DFT results

## monticellite (CaMgSiO4) (Pnma), at T = 600 K
r²SCAN results
lattice thermal conductivity within one 100 nm grain (a): 2.3 W/(m K)
lattice thermal conductivity within one 100 nm grain (b): 3.4 W/(m K)
lattice thermal conductivity within one 100 nm grain (c): 3.5 W/(m K)